{"formula": "Fr4TlBr5", "sg": "I4, No. 79", "xc": "r²SCAN+rVV10", "distance to the next valence band [eV]": 0.55}
{"formula": "BaPrAlSe4", "sg": "P2_1/m, No. 11", "xc": "r²SCAN+rVV10", "distance to the next valence band [eV]": 0.22}
{"formula": "La2O2S", "sg": "P6_3/mmc, No. 194", "xc": "r2SCAN meta-GGA", "distance to the next valence band [eV]": 0.00}
{"formula": "HgCdGeO4", "sg": "Cmcm, No. 63", "xc": "r2SCAN meta-GGA", "distance to the next valence band [eV]": 0.16}
{"formula": "Na2LiTlBr4", "sg": "Cmcm, No. 63", "xc": "r²SCAN+rVV10", "distance to the next valence band [eV]": 0.00}
{"formula": "Cu3Ga3Te4Se2", "sg": "Cc", "xc": "r²SCAN+rVV10", "distance to the next valence band [eV]": 0.00}
{"formula": "monoclinic ZrO2", "sg": "P21/c", "xc": "r2SCAN meta-GGA", "distance to the next valence band [eV]": 0.13}
{"formula": "LiPdF3", "sg": "Immm, No. 71", "xc": "r2SCAN meta-GGA", "distance to the next valence band [eV]": 0.00}